{"formula": "YPtGa", "sg": "Pnma", "xc": "r2SCAN meta-GGA", "volume [Å³/atom]": 19.4}